Task: estimate the r2SCAN result for the (100) LaCoGe surface (P2₁3) (spin polarization neglected).
Answer: surface energy σ 1.19 J/m^2

Q: What does r2SCAN give for BaAl₄O₇ (Pnma)?
A: The mass per unit volume is 3.66 g/cm^3, the signed distance to the hull of all other phases (positive above) is 40 meV per atom and the cohesive energy (E_coh) is 6.31 eV atom⁻¹.

Q: What does the study of adsorption in HSE06+D4 (starting from r2SCAN's structures) give for the (110) surface of chalcopyrite BeSiAs2 (I-42d)?
A: The ΔE_O* (HSE06+D4) is -0.04 eV, the ΔE_S* (HSE06+D4) is -0.38 eV and the E_ads(O) − E_ads(S) (HSE06+D4) is 0.34 eV.

Q: What does r2SCAN give for Sc₂Ti₆C₇ (C2/m)?
A: The ΔH_f is -0.89 eV atom⁻¹.

Q: What does r2SCAN give for half-Heusler ScPtSb (F4̄3m)?
A: The mass per unit volume is 9.38 g/cm^3, the signed distance to the hull of all other phases (positive above) is -265 meV per atom and the cohesive energy (E_coh) is 5.39 eV atom⁻¹.

Q: What does r2SCAN+rVV10 give for Ag₇Hg₄AlSn₃TcTe₈Se₈ (P1)?
A: The mass per unit volume is 6.44 g/cm^3, the signed distance to the hull of all other phases (positive above) is 133 meV per atom and the cohesive energy (E_coh) is 2.92 eV atom⁻¹.

Task: estimate the r2SCAN result for Mg4Rh5Hg2 (I4/mmm).
Answer: total magnetic moment per atom 0.00 μ_B/atom

Task: estimate the HSE06 result for Ba3Ge4Se (Pnma).
Answer: theoretical smallest valence-to-conduction band separation at the same k-point 1.67 eV and bandgap calculated with spin–orbit coupling (SOC) 1.51 eV

Q: What does HSEsol give for Ag₇CuAl₇BTe₁₆ (P2)?
A: The theoretical energy band gap is 0.44 eV.

Q: What does an optimally tuned hybrid with spin-orbit coupling give for Ca2YMoO5N (Cmc21)?
A: The theoretical energy band gap is 5.04 eV.

Q: What does r2SCAN+rVV10 give for a neutral O vacancy in MnSn3O8 (P2/c)?
A: The ΔM_tot per vacancy is 0.00 μB.

Task: estimate the r2SCAN result for Hf₃Co₂CuInSb₂ (Imm2).
Answer: incompressibility 137 GPa

Q: What does r2SCAN give for ordered Sn₀.₇₅Ge₀.₂₅O₂ (P2₁/c)?
A: The total magnetic moment per atom is 0.00 μ_B/atom.

Task: estimate the r2SCAN with the RPA's correction result for a neutral Pd-site vacancy (V(Pd)) in HfPd₂Cu (I4/mmm).
Answer: RPA-corrected palladium vacancy formation energy 2.78 eV

Q: What does r2SCAN give for Hf₃S₄ (Cmmm)?
A: The total magnetic moment per atom is 0.00 μ_B/atom.

Task: estimate the r2SCAN result for RbBe₂ScAl₆V₂O₁₈ (R3̄m).
Answer: mass per unit volume 3.50 g/cm^3, signed distance to the hull of all other phases (positive above) 47 meV per atom and cohesive energy (E_coh) 6.22 eV atom⁻¹